Computed values

The recoil ejection of Al from the surface of (110) surface of aluminum, initially bare, with 4.4 chlorine atoms added per square nanometer (Al kicked along the outward surface normal with 10.26 eV, bonded by 7 Al-Al and 2 Al-Cl bonds, 2.12 Å beneath the topmost atom, 0.90 nm² supercell, T = 0 K, single trajectory) was studied in r²SCAN molecular dynamics, where its instantaneous restoring force experienced by Al at time 86.51 fs equals 0.16 eV/Å, its instantaneous restoring force experienced by Al at time 106.32 fs equals 0.28 eV/Å, its instantaneous restoring force experienced by Al at time 123.97 fs equals 0.38 eV/Å and its instantaneous restoring force experienced by Al at time 147.08 fs equals 0.39 eV/Å.
Within r²SCAN molecular dynamics, the recoil ejection of Al from the surface of rearranged form of amorphous Al2O3 with F (kick along the outward normal to the Al atom, which has 3 Al-O and 1 Al-F bonds to the surface and lies 2.74 Å below the highest atom, 1.11 nm² cell at 0 K, one trajectory after a recoil of 20.64 eV) (remark: a learned potential made the glass) is found to have an instantaneous restoring force experienced by Al at time 40.81 fs of 1.65 eV/Å, an instantaneous restoring force experienced by Al at time 48.31 fs of 1.28 eV/Å, an instantaneous restoring force experienced by Al at time 57.94 fs of 0.92 eV/Å and an instantaneous restoring force experienced by Al at time 68.18 fs of 0.76 eV/Å.